Computed values

## 4H-SiC, Al_C, on the hexagonal site of C, net spin 1 μB at charge 0 and 0 μB at charge -1, in a metastable form at charge -1
r²SCAN results
remark: the same atoms are lower as another defect
ΔQ in the one-dimensional configuration coordinate diagram (0/-1): 0.76 amu^½ Å
max. atomic displacement, 0/-1: 0.07 angstrom

## corundum (Al2O3), Al_i, net spin 1 μB at charge +2 and 0 μB at charge +1
HISS results
remark: one charge is never the lowest (negative U)
ΔQ in the one-dimensional configuration coordinate diagram (+2/+1): 1.89 amu^½ Å
max. atomic displacement, +2/+1: 0.22 angstrom